Simulation summary

Pb2FeNbO6 (Amm2)
functional: r²SCAN+U
formation enthalpy: -2.0 eV per atom

RbLaFe4As4 (P4/mmm)
functional: r2SCAN
site magnetic moment (max.): 2.83 μ_B
J_s: 0.00 T
absolute value of the spin polarization at E_F: 0.0 %
min(E_non-FM) − E_FM: -175 meV per magnetic atom

NaLuO2 (I4_1/amd)
functional: r²SCAN+rVV10
mass per unit volume: 7.61 g/cm^3
energy relative to the most stable decomposition products: 14 meV per atom
E_coh: 5.95 eV per atom

CePtSi (I4_1md)
functional: r2SCAN
formation enthalpy: -1.2 eV per atom

K2MoCl6 (I4/mmm)
functional: r²SCAN+rVV10
formation enthalpy: -1.7 eV per atom
experiment: K2MoCl6 (Fm-3m): formation enthalpy -1475 kJ/mol, or -1.699 eV/atom (single crystal, 298 K)

CuCr2O7 (C2/c)
functional: PBE
site magnetic moment (max.): 0.57 μ_B
J_s: 0.00 T
min(E_non-FM) − E_FM: 0.0 meV per magnetic atom

RaPdF4 (P4_2/mmc)
functional: HSE06
theoretical E_gap: 3.0 eV

SiONH (Ima2)
functional: PBE
formation enthalpy: -1.4 eV per atom

K2CuTaS4 (C2)
functional: an optimally tuned hybrid (PBE-based, with a spin-orbit correction)
theoretical E_g,dir − E_g,fund (OT hybrid functional): 0.18 eV

Y2AgAu (Fm-3m)
functional: r2SCAN
mass per unit volume: 8.59 g/cm^3
energy relative to the most stable decomposition products: 13 meV per atom
E_coh: 4.26 eV per atom
density of states at the Fermi level: 0.55 per eV per atom

GdAuPb (F-43m)
functional: r2SCAN
G: 36 GPa
Young's modulus (Y): 94 GPa

KOH (Cmc2_1)
functional: r2SCAN
formation enthalpy: -1.4 eV per atom
experiment: KOH (orthorhombic): formation enthalpy -425 kJ/mol, or -1.47 eV/atom